Calculated properties

r²SCAN+rVV10 predicts that WCl<sub>5</sub>/O-terminated TiN(111), O filling the next N layer, one in three O bearing H (coverage 1.08 per nm², intact) (remark: an idealized termination) has a shortest H-bond distance r(H···Cl), surface O-H donor of 2.01 Å and a largest adsorption-induced change in W-Cl bond length of 0.099 Å.
transition-state theory on r²SCAN+rVV10 gives the reaction O-H* + AsH3 → O-AsH2* + H2 on amorphous HfO2 with 6.7 OH per nm² (1.19 nm² cell, gas at 10 Pa) (remark: this method missed its lab check on sticking probabilities; a lower path may exist; one patch of a glass that a learned potential made; with estimated vibrations) an Arrhenius activation energy E<sub>a</sub> with the adsorbed state as initial state, T = 250 °C of 2.30 eV, a log10 A (s⁻¹), reaction from the adsorbed state, 250 °C of 11.7, a log10 k<sub>fwd</sub> (k<sub>fwd</sub> in s⁻¹, adsorbed reactant) at 250 °C of -10.4, a log10(k<sub>rev</sub>/s⁻¹) at 250 °C of -0.5 and a log10 of the reactive sticking probability at 250 °C of -21.1.
optB88-vdW//r²SCAN+rVV10 gives H2 adsorbed on a full inhibitor layer of acetic acid (bound by AcOH → C2H3O2* + ½ H2; 6.7 per nm²) on bare Cu(111) slab (1.48 nm² cell) (remark: r2SCAN+rVV10 missed its lab check on layers' densities and losses) a non-dissociative adsorption energy (negative if bound) of -0.05 eV.
DD-PBE0 on HSE06 geometries gives a H<sub>i</sub>-N<sub>i</sub> pair in 2H-aluminum nitride (charge -1, spin 1/2, about Cs symmetry, nucleus: Al with 5 N at 1.92 to 1.99 Å, 1.94 Å from the atom with the most spin, mean of 2 alike) (remark: this charge is never the stable one; the isotropic part lacks core polarization) an isotropic ²⁷Al HFCC of -26.3 MHz and a ²⁷Al anisotropic hyperfine constant b (A∥ = a + 2b) of 2.38 MHz.
rev-vdW-DF2 predicts that a bilayer of GaSe-type In2SSe (Se-In-In-S from the bottom) on InSe sliding from AbbA BaaB to AbbA CbbC stacking (sites lettered from the bottom, anions in capitals, strained to a common lattice) (remark: not checked against measurements; sensitive to the choice of valence shells) has an interlayer binding energy (in AbbA CbbC stacking) of 16.13 meV/Å², a sliding barrier (out of AbbA CbbC stacking) of 21.54 meV per unit cell, a sliding barrier per area (out of AbbA CbbC stacking) of 1.559 meV/Å², a sliding barrier (out of AbbA BaaB stacking) of 15.13 meV per unit cell and a peak interlayer shear stress (out of AbbA CbbC stacking) of 340 MPa.
DFT (r2SCAN) predicts that an O atom (bonded to 1 In and 3 Zn; 3.86 Å from the defect) at interstitial H (charge -1; as a hydroxyl; nearest metals Zn at 2.4 Å, In at 2.5 Å, Zn at 2.5 Å, Zn at 2.9 Å and Ga at 3.1 Å) in InGaZnO<sub>4</sub> (amorphous, low density, 4.75 g/cm³) (remark: not checked against measurements; a learned potential made the glass; metals trap two of the electrons, and in HSE06 such forms are almost never as stable as charge +1; without the cell's charged background, about 0.2 eV higher per unit of positive charge; with the core hole its sign may differ) has an initial-state oxygen 1s core-electron binding energy minus its mean value in the film without defects of -0.34 eV and an initial-state contribution to the O 1s binding energy shift, referenced to the same atom with no defect present of 0.21 eV.
PBEsol on rescaled r²SCAN geometries gives a free-standing (112) nanofilm (thickness 0.65 nm) of tantalum phosphide in I4<sub>1</sub>md (6 atomic layers, unlike faces with the top one Ta-terminated, 300 K, current along [1-10]) (remark: not checked against measurements; functionals differ widely on its moments) a ballistic-limit G/W of 3.55 G₀/nm, a ballistic Landauer conductance per cross-sectional area G/A of 0.425 ×10¹⁵ S/m², a ballistic conductance per unit area relative to bulk of 7.83 and a (σ/τ)/(σ/τ)_bulk at equal constant τ of 3.34.
hybrid DFT (HSE06) gives V_N defect in the interface region of Si<sub>3</sub>N<sub>4</sub> on Si(001) (0.5 Å into the Si from interface 2, at a site bonded to 3 Si) (remark: one site in one model; shallow levels aren't counted) a thermodynamically stable charge state with the Fermi level at the Si valence band maximum of 1 e and an equilibrium charge state at E<sub>F</sub> = E<sub>C</sub> in Si of -1 e.